First-principles data

formula & case & theory & remark & result \\
\hline
SiO2 on 4H-SiC(11-20) & O atom (bonded to 3 Si at 1.82 to 1.84 Å; 0.3 Å from the defect's centre; 2.5 Å into the 4H-SiC from the interface) at a C vacancy (charge +1; spin moment 1 μB; 2.2 Å into the 4H-SiC from the interface) in a stack & PBEsol ΔSCF on HSE06 geometries & atoms' shifts narrowly missed their lab check; one small model of the interface; atoms move off their sites & O 1s core-level shift in the initial-state approximation, with respect to the same atom in the absence of the defect 2.56 eV; final-state component of the O 1s CLS vs. the same atom in the defect-free cell -0.82 eV \\
pristine hexagonal La$_2$O$_3$(0001) & O atom (bonded to C; O-C 1.14 Å) of intact adsorbed Mo(CO)6, coverage 0.83 per nm² & r2SCAN ΔSCF on r2SCAN+rVV10 geometries & its lab check passed, but had no case like this; the substrate's O line converged slowly; a bond of the surface opens & O 1s XPS shift due to initial-state effects, measured from the substrate's own peak 3.84 eV \\
Al$_2$O$_3$ on InGaZnO$_4$ (both amorphous) & O atom (bonded to 3 Al at 1.72 to 1.93 Å; 2.9 Å from the defect's centre; 2.9 Å into the amorphous Al2O3 from the interface) at an O vacancy with 2 N in place of 2 O beside it (charge +3; spin moment 1 μB; 0.5 Å into the amorphous Al2O3 from the interface) in a stack & PBEsol ΔSCF on HSE06 geometries & atoms' shifts narrowly missed their lab check; one small model of the interface; includes a wider rearrangement of the stack; an unsure alignment; atoms move off their sites & O 1s core-level shift in the initial-state approximation, relative to the average for atoms inside the amorphous Al$_2$O$_3$ in the absence of the defect 0.98 eV; screening contribution to the O 1s binding-energy shift with respect to the average inside the a-Al$_2$O$_3$ without the defect -0.14 eV \\
bare GaN (10$\bar{1}$0) substrate & O atom (bonded to 2 O) of intact adsorbed O3, coverage 1.01 per nm² & r2SCAN ΔSCF on r2SCAN+rVV10 geometries & not checked against measurements; at best metastable, as a reacted form is lower & initial-state part of the O 1s shift (relative to O bonded to 2 O in gaseous O3) -5.57 eV \\